Crystal, System, Theory, Remark, Result
α-cristobalite SiO2(101) with 4.9 OCH3 per nm², surface O atom (bonded to 2 Si; 2.7 Å below the surface's top heavy atom; one of 16 alike), PBEsol ΔSCF on r2SCAN+rVV10 geometries, "its lab check passed, but had no case like this", oxygen 1s ionisation energy referred to the vacuum level and calibrated against one measured line 537.01 eV; XPS chemical shift of O 1s from the substrate component 0.15 eV
hydroxylated α-Al2O3(0001) (15.3 bridging OH/nm²), "surface O atom (bonded to 2 Al, and to Al of the adsorbate; accepting an H bond from O; level with the adsorbate-free surface's top heavy atom) beside the adsorbed product of the step O-AlMe2* + O3 → O-AlMe(CH2-OOOH)* (earlier: AlMe3 monomer binds at O-H and loses Me as CH4), θ = 0.73 nm⁻²", PBEsol ΔSCF on r2SCAN+rVV10 geometries, "its lab check passed, but had no case like this; the product may have lower forms", O 1s XPS binding energy referred to the vacuum level of the surface before adsorption and calibrated to a single measured peak 534.03 eV; XPS chemical shift of O 1s from the substrate component -0.31 eV